First-principles data

Compound & Space group & Case & Method & Remark & Result \\
\hline
Mo2ReSSe5 & Cm & - & BEEF-vdW & - & density of states N(E) averaged over approximately E_F ± 0.2 eV 0.543 states/eV per atom \\
trigonal Pt₂NiCuAl₆(112̄0) slab & P3m1 & 4.1 Å film & DFT-PBEsol & doubtful & density of states N(E) averaged over approximately E_F ± 0.2 eV 0.496 states/eV per atom \\
BaPt₄Si₄ & - & (100)-oriented slab, about 13 Å thick (on the ordered crystal's own axes), with Cu for the outermost Pt & DFT (r2SCAN) & - & density of states N(E) averaged over approximately E_F ± 0.2 eV 0.250 states/eV per atom \\
orthorhombic NbNiAs(100) slab & Pnma & 9.4 Å film & hybrid DFT (HSE06) & - & density of states N(E) averaged over approximately E_F ± 0.2 eV 0.414 states/eV per atom \\
monoclinic FeCoTe₄ & P2/m & free-standing 2D crystal, 2 layers & DFT (r2SCAN) & - & density of states N(E) averaged over approximately E_F ± 0.2 eV 0.404 states/eV per atom; spin polarization ratio near the Fermi energy -15.73 %; maximum local spin moment 2.302 μB \\
orthorhombic BaAuGe₂(001) slab & Cmcm & 11.2 Å film & DFT (r2SCAN) & - & density of states N(E) averaged over approximately E_F ± 0.2 eV 0.461 states/eV per atom \\
tetragonal CaPtAl & P4/nmm & - & DFT-PBEsol & - & density of states N(E) averaged over approximately E_F ± 0.2 eV 0.513 states/eV per atom \\
trigonal U₂N₃ (uranium sesquinitride) & P3̄m1 & (0001) facet, 11.3 Å film & DFT (LDA) & - & density of states N(E) averaged over approximately E_F ± 0.2 eV 1.357 states/eV per atom; spin polarization ratio near the Fermi energy 57.26 %; maximum local spin moment 1.461 μB \\
rhombohedral Ni₂CuAl₄(112̄0) slab & R3m & 6.9 Å film & r2SCAN+rVV10 & - & density of states N(E) averaged over approximately E_F ± 0.2 eV 0.527 states/eV per atom \\
monoclinic Hf₆C₃N₂O(100) slab & C2/m & 6.8 Å film & DFT (r2SCAN) & - & density of states N(E) averaged over approximately E_F ± 0.2 eV 0.213 states/eV per atom \\
CoTi2Si2 & P4/mbm & (100) surface, 11.8 Å film & hybrid DFT (HSE06) & - & density of states N(E) averaged over approximately E_F ± 0.2 eV 0.296 states/eV per atom \\
tetragonal U₂N₂Te(101) slab & I4/mmm & 7.3 Å film & r2SCAN+SOC & - & density of states N(E) averaged over approximately E_F ± 0.2 eV 0.584 states/eV per atom; maximum local spin moment 1.941 μB; largest absolute orbital contribution to an atom's magnetic moment 1.228 μB \\
rhombohedral AgAl₆ & R3̄m & - & TASK & - & density of states N(E) averaged over approximately E_F ± 0.2 eV 0.293 states/eV per atom \\
tetragonal Zr₂TaGe₂ & P4/mbm & - & r2SCAN+SOC & - & density of states N(E) averaged over approximately E_F ± 0.2 eV 0.401 states/eV per atom \\
rock-salt americium phosphide & - & - & DFT (LDA) & - & density of states N(E) averaged over approximately E_F ± 0.2 eV 1.649 states/eV per atom; average v_F 1.602 10⁵ m/s; spin polarization ratio near the Fermi energy 96.56 %; maximum local spin moment 5.672 μB \\
Ta₂AuAl & - & (110)-oriented slab, about 8 Å thick & WC & - & density of states N(E) averaged over approximately E_F ± 0.2 eV 0.807 states/eV per atom \\
orthorhombic Nb₃SiN & Cmcm & - & hybrid DFT (HSE06) & - & density of states N(E) averaged over approximately E_F ± 0.2 eV 0.311 states/eV per atom \\
CeNiSb2 & P4/nmm & - & DFT (r2SCAN) & - & density of states N(E) averaged over approximately E_F ± 0.2 eV 1.006 states/eV per atom \\
tetragonal Cr₂Co(101) slab & I4/mmm & 9.4 Å film & DFT (r2SCAN) & - & density of states N(E) averaged over approximately E_F ± 0.2 eV 1.117 states/eV per atom \\
HfAu4Ga & - & (100) film, about 7 Å thick ({110} on the underlying tetragonal axes) & DFT (r2SCAN) & doubtful & density of states N(E) averaged over approximately E_F ± 0.2 eV 0.426 states/eV per atom \\
orthorhombic TaV₅W₆(001) slab & Immm & 13.0 Å film & DFT-PBEsol & - & density of states N(E) averaged over approximately E_F ± 0.2 eV 0.873 states/eV per atom \\
hexagonal Sc₃RhPd₂Ga₃(101̄0) slab & P6̄2m & 12.6 Å film & BEEF-vdW & - & density of states N(E) averaged over approximately E_F ± 0.2 eV 0.667 states/eV per atom \\
orthorhombic Ta₆W₅Mo(010) slab & Immm & 13.6 Å film & HISS & - & density of states N(E) averaged over approximately E_F ± 0.2 eV 0.634 states/eV per atom \\
orthorhombic Zr₆IrCu₅(010) slab & Cmmm & 13.6 Å film & DFT (r2SCAN) & - & density of states N(E) averaged over approximately E_F ± 0.2 eV 0.946 states/eV per atom \\